LiScRhSb (F-43m) by AM05 -> C44 86.97 GPa, ν_VRH 0.274, polycrystalline longitudinal elastic wave velocity vl 5.316 km s⁻¹, vt (polycrystal) 2.967 km s⁻¹, Debye temperature from elastic constants 389.6 K
YLu3Cu4C4 (Amm2) by PBEsol -> atomic volume 15 A^3/atom
Sr3Cd2SnGe (Imm2) by r2SCAN -> theoretical density 5.018 g/cm³, average nearest-neighbor distance 3.037 Å, cell parameter a 4.669 Å, b-axis lattice constant 4.843 Å, unit cell dimension c 19.87 Å, mean Cd-site bond distance (CN = 3) 2.756 Å
Mn6Te5S (R3), +0.8% uniaxial strain along [11-20] by PBEsol -> largest local magnetic moment (spin contribution) 3.745 Bohr magnetons, elastic strain energy 0.232 meV/atom, applied uniaxial stress (σ > 0 for tension) 0.482 GPa
LaNi2Ga (P63/mmc) by PBEsol+SOC -> density of states within about 0.2 eV of the Fermi energy 0.736 states/eV per atom
Ba2LuRuO6 (P4/mmm) by vdW-DF2 -> net magnetic moment μ 0.2 μB per atom
antiperovskite Sc3InN (Pm-3m), ε_biax = +1.2% in the (111) plane by r2SCAN -> density of states within about 0.2 eV of the Fermi energy 0.493 states/eV per atom, elastic strain energy 3.874 meV/atom, mean in-plane stress σ∥ (positive = tensile) 3.003 GPa
Ru6Al5Sn (Cmmm) by mBEEF (remark: doubtful: it includes the strain energy of another functional's geometry) -> formation energy -0.7 eV per atom